PBEsol run on trigonal GaAl2P3 (P3m1) finished: Voigt–Reuss–Hill shear modulus = 48.00 GPa, VRH Young's modulus = 121.5 GPa, C11 = 159.4 GPa, C12 = 54.49 GPa, C13 = 44.85 GPa